DFT results

With GIPAW in r2SCAN-L, on the structure from r2SCAN, we obtain for Na2MgGeO4 (space group Pc) a shift of ²⁵Mg of 41.1 ppm.

With GIPAW in r2SCAN-L, on the structure from r2SCAN, we obtain for Ga2MgGeN4 (space group I-4) a shift of ²⁵Mg of 76.7 ppm.

With GIPAW in r2SCAN-L, on the structure from r2SCAN, we obtain for magnesium germanium phosphide (MgGeP2) (space group I-42d) a shift of ²⁵Mg of 69.6 ppm.